DFT results

Calculations on the gas-phase ion-pair formation e⁻ + BMe2 → BMe⁺ + CH3⁻ + e⁻ with r²SCAN-D4//ωB97X-D3(BJ) (remark: not checked against measurements) yield a thermochemical threshold at 0 K of 11.91 eV.
With ωB97M-V//ωB97X-D3(BJ), we obtain for the dipolar dissociation (DD) channel e⁻ + WSCl → S⁻ + [WCl]⁺ + e⁻ (gas phase) (remark: not checked against measurements) a thermochemical threshold at 0 K of 11.24 eV.
With B2GP-PLYP-D3(BJ)//ωB97X-D3(BJ), we obtain for the gas-phase dissociative ionization e⁻ + InCl2(OtBu) → InCl(OtBu)⁺ + Cl + 2 e⁻ (remark: not checked against measurements) a thermochemical threshold at 0 K of 11.05 eV.
With PBE0-D3(BJ)//ωB97X-D3(BJ), we obtain for the dipolar dissociation (DD) channel e⁻ + FeBr(CO)<sub>4</sub> → Br⁻ + [Fe(CO)<sub>4</sub>]⁺ + e⁻ (gas phase) (remark: not checked against measurements; a ground state's spin is unsure) a thermochemical threshold at 0 K of 6.68 eV.
Calculations on the electron-attachment-induced fragmentation of vapor-phase CH<sub>2</sub>Br into CHBr⁻ and neutral H with PBE0-D3(BJ)//ωB97X-D3(BJ) (remark: not checked against measurements) yield a thermochemical threshold at 0 K of 2.93 eV.
With B2GP-PLYP-D3(BJ)//ωB97X-D3(BJ), we obtain for electron-impact cracking of MoI<sub>4</sub> gas to MoI<sub>3</sub>⁺ + I + 2e⁻ (remark: not checked against measurements; includes a large, rough spin-orbit shift) a thermochemical threshold at 0 K of 10.58 eV.
Calculations on the gas-phase dissociative ionization e⁻ + B(vinyl)2 → B(vinyl) + C2H3⁺ + 2 e⁻ with ωB97M-V//ωB97X-D3(BJ) (remark: not checked against measurements) yield a thermochemical threshold at 0 K of 12.48 eV.
Calculations on electron-impact cracking of SnFI gas to SnI⁺ + F + 2e⁻ with r²SCAN-D4//ωB97X-D3(BJ) (remark: not checked against measurements) yield a thermochemical threshold at 0 K of 12.05 eV.
Calculations on the gas-phase dissociative electron attachment e⁻ + HfCp(OMe)3 → HfCp(OMe)2⁻ + OCH3 with ωB97M-V//ωB97X-D3(BJ) (remark: not checked against measurements) yield a thermochemical threshold at 0 K of 4.86 eV.
With B2GP-PLYP-D3(BJ)//ωB97X-D3(BJ), we obtain for the gas-phase dissociative electron attachment e⁻ + TiCpH2 → TiCpH + H⁻ (remark: not checked against measurements) a thermochemical threshold at 0 K of 1.87 eV.
With CCSD(T)//ωB97X-D3(BJ), we obtain for the gas-phase dissociative ionization e⁻ + BH2I → BH2⁺ + I + 2 e⁻ (remark: not checked against measurements) a thermochemical threshold at 0 K of 11.87 eV.
Calculations on the gas-phase dissociative electron attachment e⁻ + Si(vinyl)Cl3 → Si(vinyl)Cl2⁻ + Cl with CCSD(T)//ωB97X-D3(BJ) (remark: not checked against measurements) yield a thermochemical threshold at 0 K of 2.42 eV.